Calculated properties

MgZnO2 (Pmc2₁) with 6.25% In substitution for Mg (1.3×10²¹ cm⁻³), ordered alloy phase, periodic dopants in the neutral charge state, undoped r2SCAN lattice vectors, spin-orbit effects omitted; r2SCAN (remark: not checked against measurements); Fermi velocity relative to that of the undoped band, corrected for supercell zone folding 0.92; spectral weight of the unfolded band at the Fermi surface 73 %; fraction of the band's weight on indium at the Fermi surface 20 %; Fermi-surface band character from the original atom on the dopant site, before substitution 0.6 %
P-4m2 Si3Ge with 1.9×10²⁰ Bi atoms/cm³ occupying 1.56% of the Ge positions, ordered alloy phase, periodic dopants in the neutral charge state, undoped r2SCAN lattice vectors, spin-orbit effects omitted; LAK on r2SCAN geometries (remark: not checked against measurements); Fermi velocity relative to that of the undoped band, corrected for supercell zone folding 0.98; spectral weight of the unfolded band at the Fermi surface 77 %; fraction of the band's weight on bismuth at the Fermi surface 6.3 %; Fermi-surface band character from the original atom on the dopant site, before substitution 0.6 %
In-doped GaSb (F-43m, 5.5×10²⁰ cm⁻³, 3.12% of Ga sites substituted), periodically arranged neutral impurities, cell dimensions from r2SCAN+rVV10 for the undoped crystal, no spin-orbit interaction; TASK on r2SCAN geometries (remark: not checked against measurements); conduction band velocity renormalization v/v_undoped at the nominal Fermi level for one electron per dopant (corrected for Brillouin-zone folding) 1; spectral weight of the unfolded conduction band at the hypothetical EF for n = N_dopant 98 %; In character of the conduction band at the Fermi level corresponding to one electron per dopant 0.7 %; fraction of the conduction band on the replaced host atom prior to doping, at the filling level for one electron per dopant 1.5 %
I-doped ZnTe (F-43m, 5.6×10²⁰ cm⁻³, 3.12% of Te sites substituted), periodically arranged neutral impurities, cell dimensions from r2SCAN+rVV10 for the undoped crystal, no spin-orbit interaction; r2SCAN (remark: not checked against measurements); Fermi velocity relative to that of the undoped band, corrected for supercell zone folding 0.97; spectral weight of the unfolded band at the Fermi surface 96 %; fraction of the band's weight on iodine at the Fermi surface 2.6 %; Fermi-surface band character from the original atom on the dopant site, before substitution 1.4 %
In2O3:Se (Ia-3, 4.17% of O sites, [Se] = 1.9×10²¹ cm⁻³), periodically repeated neutral dopants, lattice constants fixed at the undoped r2SCAN values, no SOC; r2SCAN (remark: not checked against measurements); conduction band velocity renormalization v/v_undoped at the nominal Fermi level for one electron per dopant (corrected for Brillouin-zone folding) 0.99; spectral weight of the unfolded conduction band at the hypothetical EF for n = N_dopant 92 %; Se character of the conduction band at the Fermi level corresponding to one electron per dopant 3.2 %; fraction of the conduction band on the replaced host atom prior to doping, at the filling level for one electron per dopant 1.9 %
α-Ga2O3 (R-3c) with 1.56 % of the Ga atoms substituted by Hf, i.e. 6.5×10²⁰ Hf per cm³, periodically repeated neutral dopants, lattice constants fixed at the undoped r2SCAN values, no SOC; r2SCAN (remark: not checked against measurements); Fermi velocity relative to that of the undoped band, corrected for supercell zone folding 0.99; spectral weight of the unfolded band at the Fermi surface 99 %; fraction of the band's weight on hafnium at the Fermi surface 0.3 %; Fermi-surface band character from the original atom on the dopant site, before substitution 0.8 %
heavily germanium-doped GaP (F-43m, 1.5×10²¹ dopant atoms/cm³ on 6.25% of the phosphorus sites), periodically repeated neutral dopants, lattice constants fixed at the undoped r2SCAN values, no SOC; r2SCAN (remark: not checked against measurements; the mass is rough, as the band is strongly mixed); Fermi velocity relative to that of the undoped band, corrected for supercell zone folding 1.03
cubic ZnS (F-43m) with a 6.25% Ga fraction on the Zn sublattice (1.6×10²¹ cm⁻³), periodically repeated neutral dopants, lattice constants fixed at the undoped r2SCAN values, no SOC; LAK on r2SCAN geometries (remark: not checked against measurements); conduction band velocity renormalization v/v_undoped at the nominal Fermi level for one electron per dopant (corrected for Brillouin-zone folding) 0.94; spectral weight of the unfolded conduction band at the hypothetical EF for n = N_dopant 78 %; Ga character of the conduction band at the Fermi level corresponding to one electron per dopant 2.4 %; fraction of the conduction band on the replaced host atom prior to doping, at the filling level for one electron per dopant 3.0 %
In2O3 (cubic, Ia-3) with a substitutional Re content of 9.5×10²⁰/cm³ (3.12% of In lattice sites), neutral impurity under periodic boundary conditions, site surrounded by 6 O, site-symmetry group -3, cell held at the undoped r2SCAN lattice, without spin-orbit coupling; HSE06 on r2SCAN geometries (remark: not checked against measurements); Fermi velocity relative to that of the undoped band, corrected for supercell zone folding 0.98; spectral weight of the unfolded band at the Fermi surface 97 %; fraction of the band's weight on rhenium at the Fermi surface 2.0 %; Fermi-surface band character from the original atom on the dopant site, before substitution 1.7 %
Si-doped GaSb (F-43m, 2.7×10²⁰ cm⁻³, 1.56% of Ga sites substituted), periodically arranged neutral impurities, cell dimensions from r2SCAN+rVV10 for the undoped crystal, no spin-orbit interaction; TASK on r2SCAN geometries (remark: not checked against measurements); Fermi velocity relative to that of the undoped band, corrected for supercell zone folding 0.97; spectral weight of the unfolded band at the Fermi surface 96 %; fraction of the band's weight on silicon at the Fermi surface 4.3 %; Fermi-surface band character from the original atom on the dopant site, before substitution 0.8 %
ZnSe (F-43m) with As on 1.56% of the Se sites (3.4×10²⁰ cm⁻³), periodic array of neutral dopants, at the undoped r2SCAN lattice, no spin-orbit coupling; r2SCAN (remark: not checked against measurements; its carriers are neither clearly free nor bound); band velocity relative to the undoped band's, corrected for the dopant array's band folding, valence band, at the level one hole per dopant would reach 0.77; spectral weight retained by the unfolded valence band at the level one hole per dopant would reach 55 %; valence-band weight on As at the depth one hole per dopant would empty the band to 15 %; fraction of undoped valence-band states on the atom that the dopant replaces, at EF for one hole per dopant 1.2 %
Zn-doped InSb (F-43m, 9.0×10²⁰ cm⁻³, 6.25% of In sites substituted), periodically arranged neutral impurities, cell dimensions from r2SCAN+rVV10 for the undoped crystal, no spin-orbit interaction; r2SCAN (remark: not checked against measurements); Fermi velocity relative to that of the undoped band, corrected for supercell zone folding 0.99; spectral weight of the unfolded band at the Fermi surface 97 %; fraction of the band's weight on zinc at the Fermi surface 2.0 %; Fermi-surface band character from the original atom on the dopant site, before substitution 1.4 %